half-Heusler NbRuSb [F-43m], Te on Sb's site
functional: r2SCAN with HSE06 band edges
remark: further charges may be stable
ε(1+/0) − E$_{v}$: 1.01 eV
E$_{c}$ − ε(1+/0): 0.00 eV

rutile stannic oxide, F-on-O substitution adjacent to a Sn vacancy
functional: PBE0
remark: the host may rearrange around F_O–v_Sn(+1); F_O–v_Sn can rearrange into a lower defect; v_Sn(0) can rearrange into a lower defect; the host may rearrange around v_Sn(0); v_Sn can rearrange into a lower defect
binding energy of the complex ($\mathrm{F_{O}}^{1+}$ + $\mathrm{V_{Sn}}^{0}$ -> ($\mathrm{F_{O}}$–$\mathrm{V_{Sn}}$)$^{1+}$, positive if bound): 1.47 eV

NdMoO$_{4}$Br [P$\bar{1}$], O vacancy, site 2i at 0.18 0.51 0.46
functional: HSE06
remark: 4f levels left out
ε(2+/1+) − E$_{v}$: 1.33 eV
E$_{c}$ − ε(2+/1+): 1.74 eV

Hf$_{3}$SiO$_{8}$ [I$\bar{4}$2m], O vacancy, site 8i at 0.2 0.2 0.42
functional: HSE06
ε(2+/0) − E$_{v}$: 4.04 eV
E$_{c}$ − ε(2+/0): 2.28 eV
ε(0/1-) − E$_{v}$: 5.62 eV
E$_{c}$ − ε(0/1-): 0.70 eV
ε(1-/2-) − E$_{v}$: 5.93 eV
E$_{c}$ − ε(1-/2-): 0.38 eV

A15 Mo3Ge [Pm-3n], (110) surface, ending in half a plane of Ge over Mo
functional: r2SCAN
surface energy σ: 2.48 J/m²

NpAl$_{2}$ [Fd$\bar{3}$m]
functional: r2SCAN
E$_{form}$: -0.44 eV atom⁻¹

Mg$_{3}$V$_{2}$O$_{8}$ (magnesium orthovanadate) [R$\bar{3}$m], N-on-O substitution, site 18h at 0.15 0.85 0.58, in the growth that favours it most
functional: r2SCAN with HSE06 band edges
energy of defect formation with the Fermi level at the gap centre: 3.39 eV

Bi$_{2}$MnSe$_{4}$ (manganese bismuth selenide) [C2/m], (001) facet, top layer Se, then Bi, from the bulk band edges
functional: r2SCAN+rVV10
ionisation energy: 4.84 eV

In$_{2}$O$_{3}$ (indium sesquioxide) [Ia$\bar{3}$], interstitial Br diffusion, bixbyite, 1- charge state
functional: r2SCAN
remark: In r2SCAN a form with the displaced host atom further from the guest, or the host further rearranged, lies up to 0.3 eV below the lowest compact form
E$_{mig}$ for 3D diffusion: 1.73 eV

orthorhombic Ni$_{4}$Nb$_{2}$O$_{9}$ [Pbcn], (001) facet, top layer a half layer of Ni, then O, from the bulk band edges
functional: HSE06
ionisation energy: 5.34 eV

BaHfSi3O9 [P-6c2], point defect Al_Si
functional: r2SCAN with HSE06 band edges
remark: further charges may be stable
number of unpaired electrons in the 0 charge state: 1
number of unpaired electrons in the -1 charge state: 0.00

BaMg$_{3}$TiN$_{4}$ [Cm], La-on-Ba substitution, in the growth that favours it most
functional: r2SCAN with HSE06 band edges
remark: further charges may be stable
ΔE$_{f}$(q = +1) with the Fermi energy at the VBM: -1.89 eV

CdS (cadmium(II) sulfide) [P6$_{3}$mc], Cd self-interstitial, in the growth that favours it most
functional: r2SCAN+rVV10 with HSE06 band edges
ΔE$_{f}$(q = +2) with the Fermi energy at the VBM: -1.41 eV

BiSe$_{2}$ (bismuth diselenide) [C2/m], I-on-Se substitution, site 4i at 0.35 0 0.39
functional: HSE06
ε(1+/0) − E$_{v}$: 1.03 eV
E$_{c}$ − ε(1+/0): 0.00 eV

m-zirconium oxide, Mg-on-Zr substitution adjacent to a Si-on-Zr substitution
functional: r2SCAN
remark: the host may rearrange around Mg_Zr–Si_Zr(+1); a lower state of Mg_Zr–Si_Zr(+1) may be missing
binding energy of the complex ($\mathrm{Mg_{Zr}}^{0}$ + $\mathrm{Si_{Zr}}^{1+}$ -> ($\mathrm{Mg_{Zr}}$–$\mathrm{Si_{Zr}}$)$^{1+}$, positive if bound): 1.11 eV

ordered Ba$_{0.75}$Sr$_{0.25}$O [Cmmm], (130) facet, top layer a half layer of Ba, then O, from the bulk band edges
functional: r2SCAN
electron affinity χ: 0.12 eV

ZrWMo [Imma], (101) surface, ending in half a plane of Mo over Zr
functional: r2SCAN
surface energy σ: 3.00 J/m²

La$_{2}$MoO$_{6}$ [I4$_{1}$/acd], C-on-O substitution, site 32g at 0.17 0.08 0.84
functional: r2SCAN with HSE06 band edges
ε(4+/3+) − E$_{v}$: 1.04 eV
E$_{c}$ − ε(4+/3+): 2.96 eV
ε(1+/0) − E$_{v}$: 1.98 eV
E$_{c}$ − ε(1+/0): 2.02 eV

LiRhGa$_{2}$ [Fm$\bar{3}$m], (100) facet, top layer a half layer of Ga, then LiRh
functional: r2SCAN
surface energy σ: 1.21 J/m²

MgBeS$_{2}$ [I$\bar{4}$2d], Be vacancy, in the growth that favours it most
functional: r2SCAN with HSE06 band edges
remark: further charges may be stable
energy of defect formation with the Fermi level at the gap centre: 1.67 eV

Er$_{2}$Pd$_{2}$In [P4/mbm], (201) facet, top layer Pd, then Er
functional: r2SCAN
WF: 3.65 eV

ordered Ge$_{0.1875}$Si$_{0.8125}$ [P1], (12$\bar{1}$) facet, top layer Ge$_{2}$Si$_{6}$, then GeSi$_{7}$, from the bulk band edges
functional: HSE06
ionisation energy: 5.22 eV

CaZn2.5Pt2.5 [P6/mmm], random alloy
functional: r2SCAN
⟨d$_{NN}$(Zn–Zn)⟩: 2.67 Å
mean Zn–Pt NN distance: 2.60 Å
⟨d$_{NN}$(Pt–Pt)⟩: 2.75 Å

ordered Ga$_{0.25}$Al$_{0.75}$As [P$\bar{4}$3m], As on the Al site
functional: HSE06
ε(2+/1+) − E$_{v}$: 0.74 eV
E$_{c}$ − ε(2+/1+): 1.16 eV
ε(1+/0) − E$_{v}$: 1.16 eV
E$_{c}$ − ε(1+/0): 0.74 eV

triclinic tin(II) diphosphate, (010) facet, top layer a half layer of O, then Sn
functional: r2SCAN
displacement of surface oxygen atoms away from the middle of the slab: -0.20 Å

Y$_{2}$NiAlO$_{6}$ [P2$_{1}$/c], (001) facet, top layer a half layer of O, then Y$_{2}$O$_{2}$, from the bulk band edges
functional: HSE06
ionisation energy: 6.95 eV

monoclinic HfO2 [P21/c], S on O's site next to Sn on Hf's site
functional: HSE06
remark: S_O–Sn_Hf(+8) has rearranged away from the named sites; the host may rearrange around S_O–Sn_Hf(+8); S_O–Sn_Hf(+8) may not be converged; S_O(+8) may not be converged; a level of S_O–Sn_Hf may be missing
binding energy of the complex ($\mathrm{S_{O}}^{8+}$ + $\mathrm{Sn_{Hf}}^{0}$ -> ($\mathrm{S_{O}}$–$\mathrm{Sn_{Hf}}$)$^{8+}$, positive if bound): 0.05 eV

Co$_{3}$MnO$_{8}$ [R$\bar{3}$m]
functional: HSE06
computed monolayer band gap: 2.74 eV

melilite-type Ba$_{2}$ZnGe$_{2}$O$_{7}$, H interstitial defect, in the growth that favours it most
functional: r2SCAN with HSE06 band edges
remark: further charges may be stable
ΔE$_{f}$(q = +1) with the Fermi energy at the VBM: -1.82 eV
ΔE$_{f}$(q = -1) with the Fermi energy at the VBM: 5.36 eV

Ba$_{8}$NiPdAu$_{2}$ [P2/m], (001) facet, top layer 2 Ba, then NiPd
functional: r2SCAN
WF: 2.16 eV

olivine-type Mg$_{2}$GeSe$_{4}$, N-on-Se substitution, site 4c at 0.07 0.25 0.75
functional: r2SCAN with HSE06 band edges
remark: further charges may be stable
ZPL of the conduction-band-to-defect transition (initial charge state 0): 1.81 eV
relaxation energy E$_{rel}$ (electron capture, initial charge 0): 0.68 eV
mean phonon energy E$_{ph}$ for capture of an electron by the 0 charge state: 22 meV
Huang–Rhys factor (lower bound) for electron capture in the 0 charge state: 30.3
classical energy barrier to non-radiative electron capture by the defect in charge state 0: 0.47 eV
photoluminescence peak energy for radiative recombination of a conduction-band electron with the defect in charge state 0: 1.13 eV

GaGeSe [R-3m]
functional: r2SCAN+rVV10
exfoliation energy per unit area: 15.9 meV/Å^2
exfoliation energy per atom: 34 meV/atom
monolayer E$_{vac}$ − E$_{VBM}$: 5.15 eV
monolayer EA: 4.14 eV
monolayer thickness excluding van der Waals radii: 7.91 Å